{"compound": "N dangling bond + F, backed by two Si, near the interface of Si3N4 on polar Al0.25Ga0.75N faces", "system": "1.8 Å into amorphous Si3N4 from interface 2 (N face, (000-1), of Al0.25Ga0.75N)", "method": "hybrid DFT (HSE06)", "remark": "one site in one model; this method missed its lab check", "isotropic 29Si hyperfine splitting constant of the atom bearing the most spin density, in the -1 charge state [MHz]": -893.9}
{"compound": "IrCl(CO)3(a) → IrCl(CO)2(a) + CO(a) on chlorine-precovered iridium (111) at 6.8 Cl nm⁻²", "system": "1.03 nm² surface supercell", "method": "rev-vdW-DF2", "remark": "this method missed its lab check on clean surfaces' barriers; the layer rearranges into a higher form than its reference, and a lower one may exist", "intrinsic activation energy of the surface step, from the adsorbed reactant [eV]": 0.45, "transition-state energy referenced to the vapour-phase reactant [eV]": -1.28, "TS energy shift, covered minus clean surface, gas-referenced [eV]": 2.03}
{"compound": "tetragonal pentamolybdenum trisilicide", "space_group": "I4/mcm, tetragonal", "system": "W5Si3-type, uniaxial tension along [001], other stress components relaxed", "method": "DFT (r2SCAN)", "remark": "past the first instability in r2SCAN", "smallest Christoffel matrix eigenvalue ρv² over all directions at 10% tensile strain [GPa]": 39.0, "smallest Christoffel matrix eigenvalue ρv² over all directions at 12.5% tensile strain [GPa]": 18.5, "smallest Christoffel matrix eigenvalue ρv² over all directions at 15% tensile strain [GPa]": 20.1, "smallest Christoffel matrix eigenvalue ρv² over all directions at 17.5% tensile strain [GPa]": 9.8, "smallest Christoffel matrix eigenvalue ρv² over all directions at 27.5% tensile strain [GPa]": -119.4}
{"compound": "ferroelectric o-phase (Pca21) ZrO2 (111) layer between two grounded Ru (0001) contacts", "system": "6 cation planes thick, hcp Ru strained to fit the film, abrupt single-domain model, polarization counted from cubic fluorite, with 1/2 N added for each outermost cation at its top interface, at the bottom electrode", "method": "RPBE on r2SCAN+rVV10 geometries", "remark": "the same calculation in r2SCAN+rVV10 missed its lab check; includes any change in the interface's bonding", "Φ_n(P away from electrode) − Φ_n(P toward electrode) [eV]": -0.17}
{"compound": "α-quartz SiO2", "space_group": "P3221", "system": "P on Si's site next to Sn on Si's site, net spin 1 μB at charge 0 and 0 μB at charge -1, in a metastable form at charge -1", "method": "DD-r2SCAN + one-dimensional multiphonon theory with HSE06 coupling", "remark": "such values missed their lab check badly, and real capture can be far faster", "direct multiphonon electron capture cross-section at 300 K, charge state 0 [cm²]": 6.3e-19}
{"compound": "gallium zinc oxide (amorphous, 1 Ga per 1 Zn)", "system": "O atom (bonded to 1 Ga and 2 Zn; 3.38 Å from the defect) at interstitial H (charge -1; as H on metal; nearest metals Ga at 1.6 Å, Ga at 2.5 Å, Zn at 2.7 Å, Ga at 2.8 Å and Zn at 3.0 Å)", "method": "LAK on r2SCAN geometries", "remark": "such values missed their lab check; a learned potential made the glass; usually not the lowest form at this charge; includes a lasting rearrangement of the glass", "nuclear quadrupole coupling constant C_Q of ¹⁷O [MHz]": 4.98}
{"compound": "aluminium nitride", "system": "vacant Al site complexed with Al-site Ge, charge -1, spin 1/2, about Cs symmetry, nucleus: Al with 4 N at 1.87 to 1.91 Å, 1.87 Å from the atom with the most spin", "method": "r2SCAN on HSE06 geometries", "aluminum-27 nuclear quadrupole coupling eQV_zz/h [MHz]": 5.02, "net spin within the atom's Voronoi cell [electrons]": -0.001}
{"compound": "B substituting for Si at the Σ9 (221)[1-10] symmetric tilt grain boundary in diamond-cubic Si", "system": "Si-site substitutional, d = 0.3 Å from the boundary plane, q = -1, 1 solute per 1.33 nm² of boundary area", "method": "DFT (r2SCAN)", "remark": "not checked against measurements; no finite-size charge correction", "dopant or impurity segregation energy, bulk Si substitutional site as zero (negative if trapped) [eV]": 0.04}
{"compound": "anatase titanium(IV) oxide", "system": "Ti-site Co, charge +1, spin 1, about Cs symmetry, nucleus: Ti with 6 O at 1.93 to 1.97 Å, 3.72 Å from the atom with the most spin", "method": "hybrid DFT (HSE06)", "remark": "hardly checked against measurements for such a metal; a lower, rearranged state exists", "principal titanium-47 hyperfine parameter closest to zero [MHz]": -0.70, "intermediate-magnitude principal value of the ⁴⁷Ti hyperfine tensor [MHz]": -0.71, "largest-magnitude principal value of the ⁴⁷Ti hyperfine tensor [MHz]": -1.27, "core spin-polarisation contribution to the ⁴⁷Ti Fermi contact term [MHz]": 0.06}
{"compound": "gaseous SnMe3Ph", "system": "name: trimethyl(phenyl)tin", "method": "binary-encounter-Bethe (BEB) theory on G0W0 levels//ωB97X-D3(BJ)", "remark": "this method missed its lab check", "total electron ionization (EI) cross-section maximum [Å²]": 28.4}
{"compound": "β-trisilicon tetranitride", "space_group": "P6_3/m, hexagonal", "system": "Si-site Mg complexed with Si-site Mg, defect charge of -2", "method": "DFT (r2SCAN)", "QTAIM charge of a single Si atom 3.2 Å away from the defect centre [e]": 3.04, "mean Bader charge on 3 Si atoms at 3.3 Å from the defect centre [e]": 3.07, "QTAIM charge of a single Si atom 3.7 Å away from the defect centre [e]": 3.09, "QTAIM charge of a single Si atom 4.4 Å away from the defect centre [e]": 3.08}
{"compound": "reaction 1/3 Ru3(CO)12(g) + 3/2 AlH(CH3)2(g) → RuAl(s) + 1/2 Al(CH3)3(g) + 4 CO(g) + 3/2 CH4(g)", "method": "ωB97M-V with measured sublimation enthalpies and rev-vdW-DF2's formation energy of the solid", "remark": "this method missed its lab check", "change in enthalpy on reaction, ΔH, at 298 K [eV]": -1.30}